Computed values

TASK gives interstitial H near the interface of HfSiO4 on Si(001) (7.9 Å into the Si from interface 2, the lower (001) face of Si against HfSiO4, bonded to 2 Si at charge +1, bonded to 1 Si at charge -1) (remark: one site in one model; shallow levels aren't counted) an energetically favored charge state with E_F at the VBM of silicon of 1 e and a stable charge state with the Fermi level at the conduction band minimum of Si of -1 e.